formula  system  functional  principal ¹⁴N hyperfine value (smallest in size) [MHz]  principal ¹⁴N hyperfine value (middle in size) [MHz]  principal ¹⁴N hyperfine value (largest in size) [MHz]  core-polarization part of the isotropic ¹⁴N hyperfine coupling [MHz]
h-BN  complex formed by an oxygen atom occupying a nitrogen lattice site and a boron monovacancy, at the measured lattice, charge 0, spin 1, about C2v symmetry, nucleus: N with 2 B at 1.40 Å, with the most spin, mean of 2 alike  HSE06 hybrid DFT  16.4  18.4  79.2  -20.5
2H-AlN  titanium atom occupying an aluminum lattice site, charge 0, spin 1/2, about Cs symmetry, nucleus: N with 3 Al at 1.87 to 1.90 Å and 1 Ti at 1.96 Å, 1.96 Å from the atom with the most spin  HSE06 hybrid DFT  -2.20  -2.87  -3.59  0.61
wurtzite GaN  complex formed by a magnesium atom occupying a gallium lattice site and a magnesium atom occupying a gallium lattice site, charge -1, spin 1/2, about Cs symmetry, nucleus: N with 3 Ga at 1.91 to 1.92 Å and 1 Mg at 2.06 Å, 3.2 Å from the atom with the most spin  HSE06 hybrid DFT  1.58  1.58  12.7  -3.64